Calculated properties

| compound | symmetry | system | method | remark | surface energy σ [J/m2] | experiment |
|---|---|---|---|---|---|---|
| Ag$_2$LiCl$_2$Br(11$\bar{2}$0) slab | P3m1 | 7.7 Å film | LAK | doubtful: it includes the strain energy of another functional's geometry | 0.28 | - |
| MnCu5 | P2/m | (001) surface, 6.3 Å film | PBEsol | doubtful: it includes the strain energy of another functional's geometry | 1.91 | - |
| TiVO$_4$(100) slab | P$\bar{4}$2$_1$m | 4.6 Å film | PBEsol | - | 0.82 | - |
| AlGa$_2$N$_3$(10$\bar{1}$0) slab | P$\bar{3}$m1 | 10.3 Å film | PBE | - | 2.75 | - |
| Si$_2$CGe(010) slab | Cm | 5.1 Å film | LDA | doubtful: it includes the strain energy of another functional's geometry | 1.45 | - |
| Y$_3$Au$_2$(100) slab | P4/mbm | 4.0 Å film | PW91 | doubtful: it includes the strain energy of another functional's geometry | 1.14 | - |
| CoB(100) slab | Pnma | 12.9 Å film | PBE | - | 3.03 | - |
| MgZnO$_2$(110) slab | P4/mmm | 6.4 Å film | SevenNet-l3i5 (machine-learned potential) | - | 0.69 | - |
| CsCl-type CoTi(110) slab | - | 12.7 Å film | PBEsol | doubtful: it includes the strain energy of another functional's geometry | 2.05 | - |
| ScZr$_2$C$_3$(001) slab | I4/mmm | 20.8 Å film | PET-OMAD-S (machine-learned potential) | - | 1.69 | - |
| Ba$_2$PdO$_3$(100) slab | Immm | 7.7 Å film | PET-MAD-S 1.6 (machine-learned potential) | - | 1.07 | - |
| Ga$_3$PAsSb(11$\bar{2}$0) slab | P3m1 | 4.1 Å film | PBE | doubtful: it includes the strain energy of another functional's geometry | 0.38 | - |
| gamma-CsPbI$_3$(010) slab | - | 4.9 Å film | PBE | - | 0.08 | - |
| Co$_2$NiAl(100) slab | I4/mmm | 7.0 Å film | SevenNet-l3i5 (machine-learned potential) | - | 2.10 | - |
| Ta2NbSi6 | C222 | (001) surface, 6.6 Å film | PET-OMat-S (machine-learned potential) | - | 2.03 | - |
| TiPd2Zn | P4/mmm | (110) surface, 6.8 Å film | PBE | doubtful: it includes the strain energy of another functional's geometry | 1.37 | - |
| RuCoGeSi(001) slab | P2$_1$ | 14.1 Å film | MACE-MPA-0 (machine-learned potential) | - | 1.79 | - |
| B4 MgO(11$\bar{2}$0) slab | - | 5.0 Å film | LDA | doubtful: it includes the strain energy of another functional's geometry | 1.70 | MgO (Fm-3m): mean surface energy = 1 J/m² (298 K, in vacuum) |
| Sc2InN3 | C2/m | (100) surface, 20.4 Å film | LDA | doubtful: it includes the strain energy of another functional's geometry | 1.24 | - |
| Li3LaCSe | P3m1 | (11-20) surface, 10.1 Å film | AM05 | doubtful: it includes the strain energy of another functional's geometry | 0.74 | - |
| TaNiSi | F-43m | (110) surface, 9.9 Å film | WC | doubtful: it includes the strain energy of another functional's geometry | 2.17 | - |
| TiMo(010) slab | Cmmm | 9.3 Å film | EAM (force field) | - | 1.76 | - |
| rock-salt TiC(110) slab | - | 6.1 Å film | PBE | - | 3.48 | TiC (Fm-3m): mean surface energy = 1.19 J/m² (polycrystal) |
| Ga$_2$CO(11$\bar{2}$0) slab | P3m1 | 6.7 Å film | BLYP | doubtful: it includes the strain energy of another functional's geometry | 0.96 | - |